Simulation summary

Calculations on LaBiCu2O2Te2 [P4mm] with MACE-MPA-0 (machine-learned potential) yield a mean atomic volume of 20.3 Å3/atom.
Calculations on Sn3TeSe5 [R3] (biaxial ε∥ = +1.5%, (0001) plane) with r2SCAN+rVV10+SOC yield a mean atomic volume of 27.9 Å3/atom.
Calculations on Rh2ZnAl [Fm-3m] with rSCAN yield a mean atomic volume of 13.3 Å3/atom.
With r2SCAN meta-GGA, we obtain for GaAl2N3 [P4/nmm] (under an applied pressure of 5 GPa) a mean atomic volume of 8.5 Å3/atom.